| Crystal | Case | Functional | Remark | Reactant Ead (negative for exothermic adsorption) [eV] |
|---|---|---|---|---|
| α-cristobalite SiO2(101) with 4.9 single silanols per nm² | reaction Zn-O-H* + LaCp3 → Zn-O-La(C5H5)2* + CpH (next cycle's ligand exchange; following O-H* + ZnMe2 → O-ZnMe* + CH4 and then O-ZnMe* + H2O → O-Zn(OH)* + CH4; the grafted Zn is bonded to one O and one OH of the surface), 1.63 nm² cell | RPBE//r2SCAN+rVV10 | not checked against measurements; includes a rearrangement of the surface; other bonds change too | 0.19 |